Calculated properties

r2SCAN predicts that Ni2PdPt in P4/mmm has a magnetization M of 0.62 μ_B/atom.
r2SCAN predicts that tetragonal La2 Nb2 O5 S2 in I4/mmm has a magnetization M of 0.00 μ_B/atom.
r2SCAN+rVV10 predicts that orthorhombic O9 Tc2 V1 in Cmc2<sub>1</sub> has a magnetization M of 0.00 μ_B/atom.
r2SCAN predicts that tetragonal Fe2 In1 Pd9 in P4/mmm has a magnetization M of 0.74 μ_B/atom.
r2SCAN+U predicts that Cs2SrCoF6 in Fm-3m has a magnetization M of 0.30 μ_B/atom.
r2SCAN gives tetragonal Mn1 Nb1 Ti1 in I4mm a magnetization M of 0.00 μ_B/atom.
r2SCAN predicts that monoclinic N6 Np1 Pa5 in C2/m has a magnetization M of 0.00 μ_B/atom.
r2SCAN+U+rVV10 predicts that VO2Te in C2/m has a magnetization M of 0.27 μ_B/atom.
r2SCAN+U+rVV10 predicts that Rb2AgFeBr6 in Fm-3m has a magnetization M of 0.00 μ_B/atom.
r2SCAN+U gives monoclinic nickel(II) tungstate in C2/m a magnetization M of 0.33 μ_B/atom.
r2SCAN gives hexagonal C1 Ga1 Ta1 V1 in P-6m2 a magnetization M of 0.00 μ_B/atom.
r2SCAN+rVV10 predicts that tetragonal Cs4 O5 Re1 in I4 has a magnetization M of 0.10 μ_B/atom.
r2SCAN+U gives orthorhombic rubidium tetrafluoroferrate(III) in Pmmn a magnetization M of 0.00 μ_B/atom.
r2SCAN gives monoclinic Ga4 La2 Y3 in P2<sub>1</sub>/c a magnetization M of 0.00 μ_B/atom.
r2SCAN+rVV10 gives triclinic La1 Rb1 S4 V1 in P-1 a magnetization M of 0.14 μ_B/atom.
r2SCAN predicts that Ti5NiSb3 in P63/mcm has a magnetization M of 0.00 μ_B/atom.